{"formula": "TiN(001)/m-HfO2(010)/TiN(001) stack with 7.5 extra O atoms per nm²", "case": "N atom (bonded to 1 N at 1.40 Å and 3 Ti at 2.00 to 2.08 Å; bonded to the added N; in the electrode's outer plane) at interstitial N (in the electrode's outer plane) in a stack", "xc": "DFT-r2SCAN", "remark": "one small model of the interface; includes a wider rearrangement of the stack", "topological (Bader) charge of N in the ground state [e]": -0.97}
{"formula": "amorphous Ga-Zn oxide (Ga:Zn = 1:5)", "case": "Ga atom (bonded to 4 O; 2.87 Å from the defect) at an O vacancy (charge +2; the missing O was bonded to 2 Ga and 1 Zn; nearest metals Zn at 2.3 Å, Ga at 2.9 Å, Ga at 2.9 Å, Zn at 3.0 Å and Zn at 3.2 Å)", "xc": "DFT-r2SCAN", "remark": "not checked against measurements; a learned potential made the glass; includes a lasting rearrangement of the glass; without the cell's charged background, about 0.2 eV higher per unit of positive charge; with the core hole its sign may differ", "initial-state ΔBE(Ga 1s) vs. the Ga mean in the defect-free film [eV]": 0.07, "initial-state chemical shift of the Ga 1s XPS binding energy from the same atom's defect-free value [eV]": -0.10}